Simulation summary

Compound; Symmetry; Case; Method; Remark; A_iso(¹⁷⁷Hf) [MHz]; ¹⁷⁷Hf anisotropic hyperfine parameter b (A∥ = a + 2b) [MHz]
HfO2; Pca21; W on Hf's site, charge -3, spin 1/2, about C1 symmetry, nucleus: Hf with 8 O at 2.03 to 2.86 Å, 3.7 Å from the atom with the most spin; DD-PBE0 on HSE06 geometries; "hardly checked against measurements for such a metal; the electron may be partly the host's own; the isotropic part lacks core polarization"; 17.1; 0.72